Simulation summary

compound & symmetry & theory & elastic constant C44 [GPa] & Poisson's ratio (Hill average) & longitudinal speed of sound in a polycrystal [km/s] & transverse speed of sound in a polycrystal [km/s] & elastic Debye temperature [K] \\
\hline
Cd$_{2}$Be$_{2}$ZnTe$_{5}$ & #160 & SevenNet-0 (machine-learned potential) & 10.92 & 0.359 & 3.386 & 1.587 & 173.0 \\